| Formula | Case | Functional | Remark | E<sub>C</sub>(doped) − E<sub>C</sub>(undoped) with the host cores aligned [eV] | Fraction of spectral weight preserved at the conduction band edge [%] | CBM weight on As [%] | Exchange splitting of the conduction band minimum (minority minus majority spin) [eV] |
|---|---|---|---|---|---|---|---|
| As-doped HfS<sub>2</sub> (P3̅m1), 2.08% As_S, 6.2×10²⁰ cm⁻³ | bulk layered structure, periodically repeated neutral impurities, r2SCAN+rVV10 lattice of the pure host, spin-orbit coupling not included | HSE06 on r2SCAN+rVV10 geometries | not checked against measurements | 0.016 | 99 | 0.3 | 0.012 |